Calculated properties

alpha-Al2O3 (R-3c, rhombohedral), Nb_Al
functional: r²SCAN with HSE06 band edges
remark: less sure for a partly filled d or f shell; the host's gap may be too narrow
(+2/+1) defect level above the top of the valence band: 3.77 eV
(+2/+1) defect level below the bottom of the conduction band: 4.34 eV
(+1/0) defect level above the top of the valence band: 4.86 eV
(+1/0) defect level below the bottom of the conduction band: 3.25 eV
(0/-1) defect level above the top of the valence band: 6.27 eV
(0/-1) defect level below the bottom of the conduction band: 1.84 eV

HBr adsorbed on the Mo (111) facet
functional: rev-vdW-DF2
remark: this method missed its lab check on binding energies
adsorption Gibbs free energy ΔG_ads(T, p) at T = 200 °C and p = 10 Pa, harmonic approximation: 0.58 eV
adsorption Gibbs free energy ΔG_ads(T, p) at T = 300 °C and p = 10 Pa, harmonic approximation: 0.79 eV
adsorption Gibbs free energy ΔG_ads(T, p) at T = 400 °C and p = 10 Pa, harmonic approximation: 0.99 eV